Simulation summary

[r²SCAN] Hf (P63/mmc, hexagonal), Au diffusing by the vacancy mechanism, occupying the Hf lattice site, associated with a missing Hf atom: magnetic moment of Au (at the transition state) = 0 μB, relaxation volume (at the transition state) = -11.1 Å³, shortest Au-Hf distance (at the transition state) = 2.70 Å